DFT results

With LDA+SOC, we obtain for CdSiTe2 (space group P-6m2) (remark: doubtful) a density of states within about 0.2 eV of the Fermi level of 0.115 states/eV per atom.
With PBE, we obtain for Zn8S2Se3Te3 (space group Pmm2) an energy of formation of -0.35 eV per atom.
Calculations on Ba3CaP2O (space group P4/mmm) with PBE yield a volume of 34.4 Å³ per atom.
With PBEsol+D3, we obtain for Ga4TeSe2S (space group P3m1) a volume of 24.7 Å³ per atom.
Calculations on cubic VC with LDA yield a density of states within about 0.2 eV of the Fermi level of 0.535 states/eV per atom and a mean Fermi velocity of 4.858 10⁵ m/s.
Calculations on Hg5S4Se (space group I-4m2) with PBEsol yield a volume of 26.2 Å³ per atom.
Calculations on InAlPSb (space group P3m1) (ε_biax = -1% in the (11-20) plane) with PBE yield a volume of 27.6 Å³ per atom.
With SCAN, we obtain for AuCu3-type LaTl3 a density of states within about 0.2 eV of the Fermi level of 0.523 states/eV per atom and a mean Fermi velocity of 6.334 10⁵ m/s.
With PBEsol, we obtain for orthorhombic OsB2 a density of states within about 0.4 eV of the Fermi level of 0.221 states/eV per atom.
Calculations on V4Au5 (space group I4/mmm) with PBE yield a density of states within about 0.2 eV of the Fermi level of 0.800 states/eV per atom.
Calculations on GeH (space group P42/mmc) with PBE yield a density of states within about 0.2 eV of the Fermi level of 0.284 states/eV per atom and a mean Fermi velocity of 11.31 10⁵ m/s.
With PET-OMat-S (machine-learned potential), we obtain for K2MgZnH6 (space group Fm-3m) an energy of formation of -0.17 eV per atom.
Calculations on In2Ga2SSe3 (space group P3m1) (ε_biax = +2.4% in the (0001) plane) with MACE-MPA-0+D3(BJ) (machine-learned potential) yield an energy relative to the unstrained cell of 9.254 meV/atom and a mean in-plane stress, positive in tension of 2.212 GPa.
With PET-OMat-S (machine-learned potential), we obtain for ZnO (space group F-43m) (-1.5% biaxial strain in the (111) plane, other dimensions held) a lowest optical phonon at the zone centre (negative if imaginary) of 382.9 cm⁻¹.
With PBE, we obtain for θ-Al2O3 (space group C2/m) (ε_biax = +2% in the (001) plane) a longest distance from O to its first shell of neighbours of 2.051 Å and a strain normal to the (001) plane of -0.899 %.
Calculations on YZrPt4 (space group F-43m) with r2SCAN yield a density of states within about 0.2 eV of the Fermi level of 0.582 states/eV per atom.